First-principles data

Formula, Symmetry, Case, Functional, Remark, Result
Sr8N4Se, F-43m, -, HSE, -, formation energy per atom -0.70 eV atom⁻¹
NaCl-type SnP, -, -, LDA, without LO-TO splitting, ω_max(Γ) 138 cm⁻¹
PbHg2ZnTeS3, Pmm2, -, r²SCAN, -, directionally averaged hole effective mass (harmonic mean) 0.470 m_0; highest Γ-point phonon frequency of the simulation cell 301.0 cm⁻¹; ΔE_mix vs. Pmm2 PbHg2ZnTe4 and Pmm2 PbHg2ZnS4 -0.037 meV per atom
In3BN4, P-43m, -, GFN1-xTB (tight binding), -, bulk elastic modulus 108 GPa
W2TiMoSe8, Pmm2, -, r2SCAN+rVV10, -, lowest Γ-point phonon frequency excluding acoustic modes (imaginary reported as negative) 22.08 cm⁻¹
InGaMgO4, Imma, -, TASK, -, "calculated direct gap E_g,dir 4.161 eV"
BaSr2In4O9, R32, -, MACE-MPA-0+D3(BJ) (machine-learned potential), -, formation energy per atom -2.22 eV atom⁻¹
Ga2AlSb3, P63mc, -, GGA-PBEsol, -, "lowest Γ-point phonon frequency excluding acoustic modes (imaginary reported as negative) 27.44 cm⁻¹; directionally averaged lattice thermal conductivity κ_L at room temperature 24.49 W/m·K; κ_ph(300 K) perpendicular to the c axis 26.65 W/m·K; c-axis κ_lat at room temperature 20.16 W/m·K; κ_l,avg (300 K, no isotope scattering) 24.95 W/m·K"
RuPt2Cd, P4/mmm, -, PET-OMAD-S (machine-learned potential), -, formation energy per atom -0.06 eV atom⁻¹
F, R-3m, P = 4 GPa, LC-ωPBE, doubtful: the result may owe much to the strain of another method's geometry, "calculated direct gap E_g,dir 11.56 eV"
Zn2SCl2, P-3m1, -, rVV10, -, single-crystal elastic constant C33 44.20 GPa; single-crystal elastic constant C44 8.82 GPa
Ta4ZnAlN2, P-6m2, -, r2SCAN+D3(BJ)-ATM+SOC, -, density of electronic states g(E) within roughly 0.2 eV on either side of the Fermi level 0.371 states/eV per atom
Ba2MgInZn2Ga4, C222, "(001) biaxial strain, ε = -1%", GGA-PBEsol, -, strain-induced change in total energy 1.501 meV per atom; ⟨σ_∥⟩ (tension positive) -1.050 GPa
4H-SnS2, P63mc, +0.75% shear strain between [1-100] and [11-20], optB88-vdW, -, lowest Γ-point phonon frequency excluding acoustic modes (imaginary reported as negative) 31.11 cm⁻¹
ordered In1.5Ga0.5S2Te, Cm, -, SevenNet-0 (machine-learned potential), -, formation energy per atom -0.47 eV atom⁻¹
SrCa2P2, P-3m1, -, LDA, doubtful: it includes the strain energy of another functional's geometry, formation energy per atom -1.18 eV atom⁻¹
ordered Mg0.2Cd0.8S0.4Se0.6, R3m, -, r2SCAN+D4, -, directionally averaged hole effective mass (harmonic mean) 0.367 m_0
MgRuO4F, C2/m, -, AM05, -, density of electronic states g(E) within roughly 0.4 eV on either side of the Fermi level 0.524 states/eV per atom; spin polarisation near the Fermi level 33.73 %; maximum site-projected spin moment 0.479 Bohr magnetons
ordered BCl0.5Br2.5, Pm, -, rVV10, doubtful, directionally averaged hole effective mass (harmonic mean) 2.026 m_0
Cs2VI3F, Immm, +1% uniaxial strain along [010], MS1, -, maximum site-projected spin moment 2.692 Bohr magnetons
SnCSi6, Cm, -, TPSS, -, calculated bandgap 0.00 eV
K2SBr6, Fm-3m, -, GGA-PBEsol, doubtful, directionally averaged hole effective mass (harmonic mean) 0.925 m_0
ordered KCaAs0.5P0.5, P-4m2, -, PET-OMat-S (machine-learned potential), -, bulk elastic modulus 29 GPa
ordered NaBa0.5Sr0.5Bi, P-4m2, -, N12, doubtful, direction-averaged optical dielectric constant 9.027; long-wavelength refractive index n_∞ averaged over polarisation directions 3.005